Ti₄NbNi₃Ge₄ [Pm, #6], Cu_Ni defect (3-fold site), 1 out of 6 by WC (remark: doubtful: it includes the strain energy of another functional's geometry) -> substitutional energy 0.60 eV
Cd3ZnS3Te [R3m], Cl substituting for Te, 1 in 4 by r²SCAN -> substitutional energy -0.04 eV
Li₃Tl [Fm3̄m, #225], Cd_Tl defect, 1 out of 8 by r²SCAN -> substitutional energy 0.32 eV
beta-indium(II) selenide, Lu_In defect, 1 out of 16 by rev-vdW-DF2 -> substitutional energy -1.40 eV
C15 TaV₂, Mg_Ta defect, 1 out of 8 by r²SCAN -> substitutional energy 2.19 eV
MgCu2SiS4 [Pmn21], Cr substituting for Si, 1 in 4 by r²SCAN -> substitutional energy 0.55 eV
SrAg₄Zn [P6̄m2, #187], Cu_Ag defect (8-fold site), 1 out of 24 by r²SCAN -> substitutional energy 0.26 eV
Zr₅SnGe₂ [Fmmm, #69], Al_Ge defect, 1 out of 8 by DFT-LDA (remark: doubtful: it includes the strain energy of another functional's geometry) -> substitutional energy 1.18 eV
Ru2PtCuAl2 [P4/mmm], Zn substituting for Pt, 1 in 4 by MACE-MPA-0 (machine-learned potential) -> substitutional energy 1.37 eV
β-niobium hemicarbide, Si_Nb defect, 1 out of 18 by GGA-PBEsol -> substitutional energy 2.48 eV
IrPd5 [P-6m2], Zn substituting for Pd (site 2 of 3), 1 in 45 by HSE (remark: doubtful: it includes the strain energy of another functional's geometry) -> substitutional energy -2.06 eV
Y₃TaO₇ [Cmcm, #63], Hf_Y defect (8-fold site), 1 out of 12 by r²SCAN (remark: doubtful) -> substitutional energy 2.71 eV
Tl₂Pt₂O₇ [Fd3̄m, #227], Ga_Tl defect, 1 out of 8 by r²SCAN -> substitutional energy -1.95 eV
CdZnSe₂ [I4̄2d, #122], S_Se defect, 1 out of 16 by r2SCAN+D4 (remark: doubtful: it includes the strain energy of another functional's geometry) -> substitutional energy -0.27 eV
La₈Sb₅Te [I4̄, #82], Pb_Sb defect (site 2 of 2), 1 out of 10 by r²SCAN -> substitutional energy 1.20 eV
tetragonal Rb₂KInF₆, Ge_In defect, 1 out of 4 by MACE-MPA-0 (machine-learned potential) -> substitutional energy 0.39 eV